Simulation summary

Crystal; Symmetry; Functional; Weighted surface energy of the Wulff shape [J/m2]; Wulff area fraction of the main facet family [%]; Degree of flatness of the equilibrium particle shape; Elongation of the equilibrium crystal shape; ECS sphericity; Nanoparticle formation energy (size 5 nm) [eV/atom]
LiTm2AsS2; P6_3/mmc, hexagonal; r2SCAN meta-GGA; 0.63; 52; 2.18; 1; 0.82; -1.854